Computed values

crystal, space group, method, remark, highest-frequency Γ mode without LO–TO splitting [1/cm]
TiNbMoAl, P4mm, SevenNet-0 (machine-learned potential), without LO-TO splitting, 253
Ga3Al5Sb8, R3m, r2SCAN meta-GGA, without LO-TO splitting, 331